First-principles data

According to r2SCAN+rVV10, F-43m BP(110) on F-43m SiC(110) has a valence band lineup (BP measured from SiC) of 1.50 eV.

According to r2SCAN+rVV10 with HSE06 band edges, P42/mnm MgH2(110) on F-43m LuNiSb(110) has a valence band lineup (MgH2 measured from LuNiSb) of -3.62 eV and a conduction band lineup (MgH2 measured from LuNiSb) of 0.92 eV.

According to r2SCAN+rVV10 with dielectric-dependent hybrid r2SCAN band edges, ZnSnP2 (101) [I-42d] on a MgSiAs2 (101) [I-42d] substrate, lattice match 2 (remark: not checked against measurements) has a valence band lineup (ZnSnP2 measured from MgSiAs2) of 0.27 eV and a conduction band lineup (ZnSnP2 measured from MgSiAs2) of 0.08 eV.

At the r2SCAN+rVV10 with HSE06 band edges level, Al2Ge2O7 (100) [C2/c] on an In4Sn3O12 (001) [P-1] substrate shows a valence band lineup (Al2Ge2O7 measured from In4Sn3O12) of 0.93 eV and a conduction band lineup (Al2Ge2O7 measured from In4Sn3O12) of 3.81 eV.